First-principles data

Task: estimate the HSE06 result for Ta on Sn's site next to Zn on Sn's site in rutile SnO2 in P42/mnm (charge +1, spin 1, about C1 symmetry, nucleus: Sn with 6 O at 2.02 to 2.21 Å, 3.69 Å from the atom with the most spin) (remark: the isotropic part lacks core polarization).
Answer: isotropic ¹¹⁹Sn hyperfine coupling a 60.3 MHz and axial ¹¹⁹Sn hyperfine coupling b (A∥ = a + 2b) 3.09 MHz

Task: estimate the DD-PBE0 on HSE06 geometries result for the Ni_i-Sn_Si associate in c-silicon (charge +1, spin 1/2, about Cs symmetry, nucleus: Sn with 4 Si at 2.51 to 2.66 Å and 1 Ni at 2.52 Å, part of the defect, 2.52 Å from the atom with the most spin) (remark: sensitive to the k-mesh; the isotropic part lacks core polarization).
Answer: isotropic ¹¹⁹Sn hyperfine coupling a -2.16 MHz and axial ¹¹⁹Sn hyperfine coupling b (A∥ = a + 2b) -88.6 MHz

Q: What does r²SCAN on HSE06 geometries give for the W_Hf-Sn_Hf associate in monoclinic hafnium oxide (charge -2, spin 1, about C1 symmetry, nucleus: Sn with 4 O at 2.16 to 2.47 Å, part of the defect, 3.25 Å from the atom with the most spin) (remark: the isotropic part lacks core polarization)?
A: The isotropic ¹¹⁹Sn hyperfine coupling a is 18.1 MHz and the axial ¹¹⁹Sn hyperfine coupling b (A∥ = a + 2b) is -3.98 MHz.